- SrPtSn3 (No. 107): PBEsol heat of formation -0.65 eV atom⁻¹
- SrCuSi (P63/mmc): r2SCAN heat of formation -0.39 eV atom⁻¹
- Sr4SSe3 (No. 65): LDA heat of formation -2.16 eV atom⁻¹
- HfZr2VN4 (No. 8): N12 (remark: doubtful: it includes the strain energy of another functional's geometry) heat of formation -1.46 eV atom⁻¹